Calculated properties

With PBEsol, we obtain for a (110) slab of ordered Sc0.5Al0.5N (#123) (thickness t = 8.7 Å) (remark: doubtful: it includes the strain energy of another functional's geometry) a surface energy per unit area of 1.2 J/m².

Calculations on a (111) slab of L12 Fe3Pt (#221) (thickness t = 8.6 Å) with SevenNet-0 (machine-learned potential) yield a surface energy per unit area of 1.4 J/m².